At the HSE06 on r2SCAN geometries level, a Zn atom (bonded to 4 O; 3.92 Å from the defect) at interstitial H (charge -1; as H on metal; nearest metals Zn at 1.6 Å, In at 1.9 Å, Zn at 2.9 Å, In at 3.1 Å and Ga at 3.2 Å) in a-InGaZnO₄ (cooling rate 270 K/ps) (remark: such values missed their lab check; a learned potential made the glass; usually not the lowest form at this charge) shows a ⁶⁷Zn quadrupole coupling C_Q (eQV_zz/h) of 25.2 MHz.
According to HSE06 on r2SCAN geometries, a Zn atom (bonded to 4 O at 1.96 to 2.07 Å) in amorphous In-Zn-O with In:Zn = 1:1 (defect-free, melt-quenched sample 3) (remark: such values missed their lab check; a learned potential made the glass) has a ⁶⁷Zn quadrupole coupling C_Q (eQV_zz/h) of 17.7 MHz.